DFT results

When rhombohedral As1 Bi4 Ga2 In3 (R3m, rhombohedral) (on the lattice of In3Ga2AsSb4) is calculated with OFR2, the computed band gap is 0.00 eV.
We ran LDA on In2Ga2As3Sb (P3m1) (+1% biaxial strain in the (0001) plane, other dimensions held) and found that its E_strain is 2.255 meV/atom and its half-trace of the in-plane stress tensor (compression negative) is 1.336 GPa.
When MgGeAs2O8 (C2/m) is calculated with r2SCAN, the average electron effective mass is 0.40 m₀.
We ran r2SCAN+rVV10 on orthorhombic Mn1 Mo2 Ta1 (Immm, orthorhombic) and found that its cell volume per atom is 14.9 Å^3/atom.
When 3R-ScCuO2 (-2.4% uniaxial strain along [1-100]) is calculated with r2SCAN, the E_strain is 4.341 meV/atom and the uniaxial stress (tension positive) is -4.551 GPa.
When tetragonal Li2 N1 Na1 (I-4m2, tetragonal) is calculated with r2SCAN, the average electron effective mass is 0.17 m₀.
We ran PET-MAD-S 1.6 (machine-learned potential) on stannite Cu2CdSiTe4 (-3% uniaxial strain along [100]) and found that its E_strain is 2.761 meV/atom and its uniaxial stress (tension positive) is -1.010 GPa.
We ran r2SCAN on orthorhombic Al1 P1 (Cmc21, orthorhombic) and found that its cell parameter a is 3.864 Å, its b lattice parameter is 6.687 Å, its lattice constant c is 6.345 Å, its crystallographic density D_x is 2.348 g/cm³, its mean NN distance is 2.367 Å and its mean nearest-neighbour (NN) distance of aluminum for a coordination number of 4 is 2.370 Å. Experiment gives Al1 P1 (zincblende, F-43m) a density of 2.42 g/cm³ (298 K).